Q: What does GGA-PBEsol give for a Ti monomer at a close-packed step on Nb(110) (remark: functionals disagree on its spin)?
A: The energy change on moving from the terrace to the foot of the step is -1.131 eV.

Q: What does PBEsol ΔSCF on r2SCAN+rVV10 geometries give for an F atom (in F5Mo; bonded to Mo, and to In of the surface; F-Mo 2.08 Å, F-surface In 2.12 Å) of reacted MoF6 (split into F5MoO (with O from the slab, on In) and F (on In)) on bixbyite In2O3(111) fluorinated to 3.4 bridge-bonded F atoms nm⁻² (coverage 0.56 per nm²) (remark: not checked against measurements; other products may be lower)?
A: The F 1s binding energy shift relative to F bonded to Mo in gas-phase MoF6 is -2.80 eV.

Q: What does LAK on r2SCAN geometries give for an O atom (bonded to 2 In and 1 Ga at 1.92 to 2.13 Å) (the lower in coupling of 2 such) in indium gallium oxide (amorphous, 2 In per 1 Ga) (defect-free, quenched sample 3) (remark: such values missed their lab check; a learned potential made the glass)?
A: The ¹⁷O NMR quadrupolar coupling parameter C_Q is 4.34 MHz.

Q: What does HSE06 ΔSCF on r2SCAN geometries give for the hydrogen–hydrogen complex (H_i–H_i) in zinc-blende cadmium telluride (space group F-43m) (charge 0, atom: Te with 4 Cd at 2.83 to 2.86 Å, 3.3 Å from the defect) (remark: such values missed their lab check, which had only other elements)?
A: The change in tellurium 3d binding energy from its perfect-crystal value is -0.04 eV.

Q: What does PBEsol on r2SCAN geometries give for vacancy-mediated zirconium diffusion in hexagonal molybdenum phosphide (space group P-6m2) (on Mo's site, paired with a vacancy of Mo) (remark: not checked against measurements; a structure wasn't relaxed in its final electronic state)?
A: The solute–vacancy binding enthalpy at 0 K (positive when the pair is bound) is 0.04 eV.

Task: estimate the rev-vdW-DF2 on r2SCAN+rVV10 geometries result for the reaction Al-O + HBr → Al-Br + H-O of one molecule with one Al-O bond in non-crystalline Al3O3N (mean over 2 typical bonds) (remark: barely checked against measurements; a learned potential made the glass; probably about 0.2 eV too low, to judge by coupled cluster on molecules; the search is unsure in glasses with a metal; many such bonds gave no path; the molecule may have easier ways to react; at some sites the attacked bond doesn't fully break).
Answer: ETS (vs. free gas + empty glass) 4.49 eV

Q: What does r2SCAN with semicore states give for an O atom (bonded to 2 In and 2 Zn at 1.97 to 2.20 Å) in amorphous In-Ga-Zn-O (In:Ga:Zn = 5:1:3) (defect-free, quenched sample 6) (remark: such values missed their lab check; a learned potential made the glass)?
A: The ¹⁷O NMR quadrupolar coupling parameter C_Q is 2.17 MHz.

Q: What does LAK ΔSCF on r2SCAN geometries give for a Ga atom (neighbours O at 1.83, 1.83, 1.85 and 1.89 Å; nearest metal Zn at 2.96 Å) in amorphous In-Ga-Zn-O (In:Ga:Zn = 1:4:1) (defect-free, quenched sample 4) (remark: not checked against measurements; a learned potential made the glass)?
A: The Ga 2p XPS binding energy shift vs. the mean over Ga atoms in the defect-free film is -0.36 eV.

Task: estimate the binary-encounter-Bethe (BEB) theory on G0W0 levels//ωB97X-D3(BJ) result for gaseous LaMe2 (name: dimethyllanthanum) (remark: not checked against measurements).
Answer: electron collisional ionisation rate coefficient in a Maxwellian plasma with kT_e = 2 eV 3.5e-15 m³/s, electron collisional ionisation rate coefficient in a Maxwellian plasma with kT_e = 3 eV 1.3e-14 m³/s, electron collisional ionisation rate coefficient in a Maxwellian plasma with kT_e = 5 eV 4.7e-14 m³/s and electron collisional ionisation rate coefficient in a Maxwellian plasma with kT_e = 10 eV 1.6e-13 m³/s

Task: estimate the HSE06 + one-dimensional multiphonon theory result for C on B's site in BN (space group F-43m) (net spin 1 μB at charge 0 and 0 μB at charge -1) (remark: one charge is never the lowest (negative U); from an extrapolated curve; other routes probably dominate; such values missed their lab check badly, and real capture can be far faster).
Answer: direct nonradiative multiphonon hole capture cross section at T = 300 K, initial charge state -1 2.6e-17 cm², direct nonradiative multiphonon hole capture cross section at T = 150 K, initial charge state -1 4.5e-17 cm², direct nonradiative multiphonon hole capture cross section at T = 450 K, initial charge state -1 2.5e-17 cm², direct multiphonon rate coefficient for hole capture at T = 300 K into the defect with initial charge q = -1 3e-10 cm³/s and activation energy of the hole capture cross section near 300 K for charge state -1 -0.01 eV

Q: What does PBE0-D3(BJ)//ωB97X-D3(BJ) give for the gas-phase dissociative ionization e⁻ + W(O)Et4 → WEt4⁺ (rearranged) + O + 2 e⁻ (remark: not checked against measurements)?
A: The thermochemical reaction threshold ΔE(0 K) is 12.29 eV.

Task: estimate the r2SCAN-D4/SMD//B3LYP-D4 result for cleavage of the Si–C bond in Si(OH)3-CH3, a molecular model of low-k organosilicate glass, by aqueous HF (6 further explicit waters, etchant at 1 mol/L, a second alternative to the lowest path found, dissociative path) (remark: this method missed its lab check; rough, as a constrained structure stands in for a saddle).
Answer: effective activation Gibbs energy at 25 °C (maximum rise above the lowest preceding minimum, reactants included) 157.9 kJ mol⁻¹

Task: estimate the r²SCAN result for a freestanding nanowire (growth direction [001], diameter 1.56 nm) of orthorhombic zirconium disilicide (space group Cmcm) (42 atoms per repeat, as Zr14Si28) (remark: this method missed its lab check on elements' work functions; partly reconstructed from the ideal cut).
Answer: work function 3.78 eV

Task: estimate the transition-state theory on PBEsol result for a Fe adatom on Rh(110) (remark: the same calculation in r2SCAN+rVV10 missed its lab check on barriers).
Answer: jump rate per path in the next-easiest direction after the easiest at 25 °C 8.3e-14 s⁻¹, jump rate per path in the next-easiest direction after the easiest at 100 °C 1.1e-08 s⁻¹, jump rate per path in the next-easiest direction after the easiest at 250 °C 0.0078 s⁻¹ and jump rate per path in the next-easiest direction after the easiest at 400 °C 14 s⁻¹

Task: estimate the GGA-PBEsol result for the band of the wag of NH2 bonded to Al (mixed with the torsion of NH3 bonded to Al; torsion of NH2 bonded to Al; the 4th highest in wavenumber of 4 such; 2 modes per cell) on AlN(0001) with a full mixed monolayer on the first-layer Al atoms (75% NH2, 25% NH3) (1.0 nm² cell) (remark: the slab has an unscreened polarization field).
Answer: harmonic band position averaged over modes with intensities as weights 565 cm-1

Task: estimate the harmonic transition-state theory on r2SCAN+rVV10//rev-vdW-DF2 result for the reaction Ru(C2H5)Cp(CO)2* → Ru(CH3CH)Cp(CO)2* + H* on Ru(0001) precovered with 5.0 O per nm² (1.59 nm² cell) (remark: the same calculation in rev-vdW-DF2 missed its lab check on clean surfaces' barriers; may be too fast, as any rise to the separated fragments isn't counted).
Answer: log10 of the rate constant of the forward reaction in s⁻¹ at 200 °C 8.7, log10 of the rate constant of the forward reaction in s⁻¹ at 300 °C 9.4 and log10 of the rate constant of the forward reaction in s⁻¹ at 400 °C 9.8

Q: What does r2SCAN+rVV10//rev-vdW-DF2 give for Cl transfer from adsorbed Al(N(CH3)2)3Cl to the Al-terminated Ni2Al3(10-11) surface to leave adsorbed Al(N(CH3)2)3 (remark: the same calculation in rev-vdW-DF2 missed its lab check)?
A: The energy barrier for the surface reaction from the adsorbed initial state is 0.90 eV.

Task: estimate the PBE0-D3(BJ)//ωB97X-D3(BJ) result for an intermediate of the gas-phase ligand exchange Sc(MeCp)3 + Al(CH3)3 → Sc(MeCp)2(CH3) + Al(MeCp)(CH3)2 (singlet, with both the old and the new bonds) (remark: not checked against measurements).
Answer: ΔH(298 K) relative to separated reactants -51.7 kJ mol⁻¹

Q: What does HSE06 on r2SCAN geometries give for a Ga atom (with a share of the trapped electrons; neighbours O at 1.92, 1.93 and 2.00 Å; H at 1.96 Å; nearest metal Ga at 2.49 Å; 1.47 Å from the defect) at an O vacancy holding one H (charge -1; as H on metal; the missing O was bonded to 2 Ga and 1 Zn; nearest metals Ga at 1.5 Å, Ga at 1.5 Å, Zn at 2.0 Å, Zn at 3.8 Å and In at 3.8 Å) in amorphous InGaZnO4 (a-InGaZnO4) (remark: such values missed their lab check; a learned potential made the glass; metals trap two of the electrons, and in HSE06 such forms are almost never as stable as charge +1)?
A: The ⁷¹Ga NMR quadrupolar coupling parameter C_Q is -17.2 MHz and the electric-field-gradient (EFG) asymmetry η is 0.43.

Q: What does r2SCAN ΔSCF on HSE06 geometries give for a Ga atom (bonded to 3 O at 1.88 to 2.06 Å and 1 Zn at 2.38 Å; 1.7 Å from the defect's centre; 2.2 Å into the amorphous InGaZn4O7 from the interface) at an O vacancy (charge 0; 1.0 Å into the amorphous InGaZn4O7 from the interface) in a stack of a-Al2O3 on a-InGaZn4O7 (remark: atoms' shifts narrowly missed their lab check; one small model of the interface; includes a wider rearrangement of the stack; atoms move off their sites)?
A: The ΔBE(Ga 2p) vs. the interior mean of defect-free amorphous InGaZn4O7 is -0.40 eV.

Q: What does r²SCAN give for MgZnO2 (Pmc21) with W replacing 12.5% of the Zn atoms, i.e. 2.6×10²¹ W atoms per cm³ (ordered alloy, periodic array of neutral dopants, at the undoped r2SCAN lattice, site symmetry m) (remark: not checked against measurements; the host is distorted throughout the cell; another form is close in energy, and other methods may prefer it)?
A: The ⟨dNN⟩ around W is 2.032 Å, the minimum nearest-neighbour distance of W is 1.913 Å, the longest first-neighbour distance around the tungsten atom is 2.198 Å, the W displacement from the substitutional site is 0.34 Å, the net magnetic moment per dopant is 2 Bohr magnetons and the average nearest-neighbor distance of the replaced atom in the undoped crystal is 1.982 Å.

Task: estimate the B3LYP-D4/C-PCM result for the first intermediate in HF-induced Zr–O bond rupture in water for a Zr(OH)3–OZr(OH)3 cluster representing ZrO2 (no further explicit waters, etchant at 1 mol/L, a path on which the metal first binds the new group; at this point: with the bond whole and a new group other than water on the metal).
Answer: distance between the central Zr and the leaving O 1.987 Å, length of the new Zr-F bond 1.997 Å and ∠(new ligand–central atom–leaving group) 97 degrees

Q: What does detailed balance with unit sticking on r2SCAN+rVV10//rev-vdW-DF2 give for Al(CH3CH(CH2)CH3)3(ads) on NiAl(100) (Al termination) (remark: the same calculation in rev-vdW-DF2 missed its lab check on binding energies; some starts fell apart, so it may be short-lived)?
A: The base-10 logarithm of the desorption rate constant in s⁻¹ at 200 °C is -1.2, the base-10 logarithm of the desorption rate constant in s⁻¹ at 300 °C is 2.4 and the base-10 logarithm of the desorption rate constant in s⁻¹ at 400 °C is 4.8.

Task: estimate the DFT-LDA result for wurtzite-structure GaN containing 12.5 at.% lithium and 25 at.% hafnium relative to total cations (stress-free, one quasi-random Ga30Hf12Li6N48 cell, uniform polarization reversal through the layered hexagonal structure) (remark: the same calculation in r2SCAN+rVV10 missed its lab check; real films switch at far lower fields).
Answer: intrinsic coercive field from the maximum slope of the switching path, forward 12.8 MV/cm and ideal coercive field from the steepest point of the switching energy profile, backward 13.5 MV/cm